Calculations on ordered In0.75Ga0.25P (Pm-3m) with TPSS (remark: doubtful: it includes the strain energy of another functional's geometry) yield an energy of mixing from InP and GaP in the Fm-3m structure of 33.60 meV/atom.

Calculations on ordered In0.25Ga0.75P (Pm-3m) with HSE06 (remark: doubtful: the cell and its end members may not have kept one structure) yield an energy of mixing from InP and GaP in the Fm-3m structure of 44.01 meV/atom.